DFT results

1. Mn3Fe4V6O24 in P-1: HSE06, on the structure from r²SCAN+U+rVV10, of the electrons alone, at long wavelengths refractive index n 2.142, birefringence 0.056